Computed values

| formula | symmetry | case | theory | calculated bandgap energy [eV] |
|---|---|---|---|---|
| GeIn3SbS7 | P3m1 | - | HSE06 | 1.10 |
| trigonal PbSnZnBr6 | P312, No. 149 | under an applied pressure of 8 GPa | r2SCAN | 1.02 |
| tetragonal SnZrSr2O6 | P4/mmm, No. 123 | - | GW (G0W0 from PBE) | 3.93 |
| Cd2TiSnO6 | R3 | +2% biaxial strain in the (0001) plane, other dimensions held | r2SCAN | 2.55 |